Calculated properties

* Li2NiFe2O5 (space group No. 15): r2SCAN+U site magnetic moment (max.) 3.95 μ_B, μ_0M 0.00 T, energy of the lowest non-ferromagnetic order relative to the ferromagnetic state -133 meV per magnetic atom
* CuSc2O4 (space group No. 14): r2SCAN+rVV10 (remark: the magnetic order is undecided) site magnetic moment (max.) 0.65 μ_B, μ_0M 0.15 T, energy of the lowest non-ferromagnetic order relative to the ferromagnetic state 0.0 meV per magnetic atom
* FePtInO5 (space group Cm): r2SCAN+U site magnetic moment (max.) 4.01 μ_B, energy of the lowest non-ferromagnetic order relative to the ferromagnetic state -99 meV per magnetic atom
* RbLiMnTe2 (space group No. 119): r2SCAN+rVV10 K_0 23 GPa